MS0 predicts that a (001)-oriented surface of ScCa2O3 (space group Immm) (4.9 Å slab) has a D(E) averaged from about 0.2 eV below to about 0.2 eV above E_F of 0.361 states/eV per atom.
r²SCAN predicts that a (10-10)-oriented surface of FeMnAs (space group P-62m) (10.7 Å slab) has a specific surface energy of 1.34 J/m2.
rVV10 gives a nanosheet of CoAsO4 (space group C2/m) (1L) an electron effective mass of 0.89 m_0.
GGA-PBEsol gives a Zn dopant on an Al site (site 9 of 9) in Al9CuAgPt (space group P4mm) (on 1 of 36 sublattice sites) a substitution energy of 0.06 eV.
r²SCAN gives a Nb dopant on a Hf site in Cr3Hf2Si (space group P63/mmc) (on 1 of 12 sublattice sites) a lattice constant a of 4.941 Å, a c-axis length of 8.239 Å, an average distance from the dopant site to its 16 nearest neighbors of 2.933 Å and a ΔV/V (per-atom volumes) of -0.601 %.
HSE gives Co5Sn7 (space group I4mm) a D(E) averaged from about 0.4 eV below to about 0.4 eV above E_F of 0.333 states/eV per atom.
r²SCAN predicts that a neutral Se vacancy defect (site 2 of 3) in Y4LaSe5 (space group R-3m) (periodic cell with 30 atoms) has an average outward movement of the atoms coordinating the defect site of -0.063 Å and a largest host-atom relaxation distance of 0.095 Å.
MACE-MPA-0 (machine-learned potential) gives the (101) surface of NbIr2 (space group I41/amd) (7.7 Å film) a specific surface energy of 2.82 J/m2.
r²SCAN predicts that a Si dopant on a C site (site 2 of 3) in Sn2Ge7C3 (space group Cm) (on 1 of 9 sublattice sites) has a lattice constant a of 16.52 Å, a unit-cell parameter b of 3.781 Å, a c-axis length of 7.518 Å, an average distance from the dopant site to its 4 nearest neighbors of 2.410 Å and a ΔV/V (per-atom volumes) of 3.244 %.
HSE gives Ga2FeZr6 (space group P-62m) a D(E) averaged from about 0.4 eV below to about 0.4 eV above E_F of 0.824 states/eV per atom.
r²SCAN predicts that BiHg4S2Cl5 (space group P21) has a ΔE_f of -0.71 eV per atom.
GGA-PBEsol predicts that a Cd dopant on a Sn site (8-fold site) in Sn4Ga2Mn6Y (space group P6/mmm) (on 1 of 12 sublattice sites) has a D(E) averaged from about 0.4 eV below to about 0.4 eV above E_F of 0.829 states/eV per atom, a degree of spin polarisation around E_F of -13.11 %, a total spin magnetic moment of the cell of 38.83 μB and a highest spin magnetic moment among all atomic sites of 2.373 μB.
r2SCAN+D3(BJ) gives a nanosheet of Sb4S2SeTe3 (space group Cm) (1L) a computed smallest valence-to-conduction band gap at the same k-point of 1.187 eV.
PET-OMat-S (machine-learned potential) predicts that Rh5NbZr6 (space group Immm) has a ΔE_f of -0.66 eV per atom.
GGA-PBEsol predicts that a neutral Se vacancy defect in In4Sb3Se (space group I-42m) (32-site supercell, all Δμ = 0 relative to the elemental phases) has an E_f of 0.87 eV.
r2SCAN+SOC gives a (100)-oriented surface of In4RhIr3 (space group I4/mmm) (11.4 Å slab) (remark: doubtful: it includes the strain energy of another functional's geometry) a specific surface energy of 1.12 J/m2.
HISS predicts that a (100)-oriented surface of GaAg2SrSi (space group I4mm) (8.9 Å slab) has a D(E) averaged from about 0.2 eV below to about 0.2 eV above E_F of 0.240 states/eV per atom.
DFT-LDA predicts that a (100)-oriented surface of In6PSb5 (space group C2) (13.6 Å slab) has a VBM depth below vacuum of 4.66 eV.
r2SCAN+rVV10 predicts that a Nb dopant on a Mo site in calcium molybdate (CaMoO4) (space group I41/amd) (on 1 of 6 sublattice sites) has a total spin magnetic moment of the cell of 1 μB and a highest spin magnetic moment among all atomic sites of 0.216 μB.
HISS gives a neutral S vacancy defect (6-fold site) in CdNaSbS3 (space group C2/c) (periodic cell with 24 atoms) a computed largest energy gap near the Fermi level of 1.465 eV and a computed energy gap between occupied and unoccupied states of 1.465 eV.
HSE gives Sn3Co2RuSc3 (space group P-62m) a computed band-gap energy of 0.00 eV.
HSE gives the (11-20) surface of InBP2 (space group P3m1) (9.0 Å film) a CBM depth below vacuum of 3.92 eV.
HSE gives YLaMg4 (space group F-43m) a D(E) averaged from about 0.4 eV below to about 0.4 eV above E_F of 0.803 states/eV per atom.
rVV10 gives neutral interstitial N in MoTa3S6Se2 (space group Imm2) (24-site supercell, all Δμ = 0 relative to the elemental phases) an E_f of 1.37 eV.